According to r2SCAN with spin–orbit coupling, La2Ni5B4 (space group C2/m) (r2SCAN structure, axes b < c < a) has a product ρλ of resistivity and mean free path (constant mean free path, from the conductivity's mean over directions) of 20.5 ×10⁻¹⁶ Ω m².
At the r2SCAN level, antipolar orthorhombic (Pbca) Hf0.75Zr0.25O2 with uncompensated vacancies on 3.12% of the O sites (stress-free, one quasi-random Hf24Zr8O62 cell) (remark: not checked against measurements) shows an energy relative to the polar Pca21 phase of -15.8 meV per formula unit.
At the r2SCAN+rVV10 level, a surface O atom (bonded to H and 2 Al, and to In of the adsorbate; donating 2 H bonds to O; 0.1 Å above the adsorbate-free surface's top heavy atom) beside intact adsorbed InMe3 on hydroxyl-covered (0001) face of alpha-Al2O3 bearing 15.3 bridged OH groups per square nanometre (coverage 0.73 per nm²) shows a bond length O-H of 0.98 Å, a shortest bond length O-Al of 1.87 Å, a longest bond length O-Al of 2.04 Å, a bond length O-In (to the adsorbate) of 2.33 Å and a shortest hydrogen-bond length from H to its acceptor (donated to O) of 2.04 Å.
According to r2SCAN on HSE06 geometries, Mg on Si's site in diamond cubic Si (space group Fd-3m) (charge +1, spin 3/2, about Td symmetry, nucleus: Mg with 4 Si at 2.59 to 2.62 Å, part of the defect and with the most spin) (remark: a mean over unlike nuclei or directions; the isotropic part lacks core polarization) has an isotropic ²⁵Mg hyperfine coupling a of 0.16 MHz and an axial ²⁵Mg hyperfine coupling b (A∥ = a + 2b) of 0.00 MHz.
According to r2SCAN on r2SCAN+rVV10 geometries, a Cl atom (bonded to Cl, and to Hf of the surface) of intact adsorbed Cl2 on hydroxylated monoclinic HfO2(-111), with 2.3 terminal OH and 2.3 bridging OH per nm² (coverage 0.76 per nm²) has a Bader charge of Cl (ground state) of 0.01 e.
According to transition-state theory on optB88-vdW//r2SCAN+rVV10, HfCl4 adsorbed on a full inhibitor layer of dichlorodimethylsilane (bound by SiMe2Cl2 → SiC2H6* + 2 Cl*; 2.0 per nm²) on clean W(110) (1.48 nm² cell, gas at 10 Pa) (remark: not checked against measurements; the inhibitors move aside, over an unknown barrier; with estimated vibrations) has a log10 of the equilibrium fractional coverage by the intact molecule, ignoring reactions (250 °C) of -3.7.
At the PBEsol level, wurtzite-structure ZnO with 25% of its cation sites occupied by Be ((0001) film at +1% biaxial strain, one quasi-random Zn36Be12O48 cell) (remark: not checked against measurements) shows an electromechanical coupling kt² of 6.7 %.
At the RPBE on rescaled rev-vdW-DF2 geometries level, carbon substituting for a single silicon atom 0.6 Å beneath the nickel-terminated (100) surface of delta-Ni2Si (axes b < a < c) (remark: the same calculation in rev-vdW-DF2 missed its lab check on pure metals; the clean slab may be magnetic) shows a substitution energy (C taken from gaseous CH4 minus 2 H2, Si returned to solid Si) of 3.98 eV.
At the ωB97M-V//ωB97X-D3(BJ) level, the gas-phase dissociative ionization e⁻ + SiH2Me → SiH2 + CH3⁺ + 2 e⁻ (remark: not checked against measurements) shows a thermochemical threshold energy at 0 K of 12.40 eV.
According to HSE06-D3(BJ)//r2SCAN+rVV10, the reaction N-H* + TaCl5 → N-TaCl4* + HCl on a-Si3N4 slab terminated by NH2 (4.3 nm⁻²) and NH (4.3 nm⁻²) (1.16 nm² cell) (remark: r2SCAN+rVV10 missed its lab check on barriers; its edge-sharing tetrahedra may be unusually reactive; one patch of a glass that a learned potential made; the slab has a lower form) has a transition-state energy (relative to the separated reactants) of -1.25 eV.
At the rev-vdW-DF2 level, the formation of Mo(acac)* and O* from MoO(acac)* on the Mo(110) facet (acac: acetylacetonate) (remark: the barrier may be far too high, as the path may not begin at the reactant's lowest pose) shows a Mo-O distance in the transition state (breaking bond) of 3.06 Å, a magnitude of the transition state's imaginary frequency (rigid slab) of 55 cm-1, a net Bader charge on the adsorbate in the transition state of -2.13 e and a zero-point correction to the forward barrier of -0.01 eV.
At the LAK on r2SCAN geometries level, an In atom (bonded to 5 O; to 6 O without the defect; 2.29 Å from the defect) at an O vacancy (charge +2; the missing O was bonded to 3 In and 1 Zn; nearest metals In at 2.1 Å, Zn at 2.1 Å, In at 2.3 Å, In at 2.7 Å and In at 3.3 Å) in amorphous In-Ga-Zn oxide (In:Ga:Zn = 2:1:2) (remark: such values missed their lab check, which had only other elements; a learned potential made the glass; the sign means little, as η is near 1) shows a quadrupole coupling C_Q of ¹¹⁵In of -121 MHz.